Calculated properties

Within DFT (PBEsol), Li11MgNi4Ag2 [Cm] is found to have a Mg–neighbour distance averaged over the 14 closest atoms of 2.823 Å and a Li–neighbour distance averaged over the 14 closest atoms of 2.792 Å.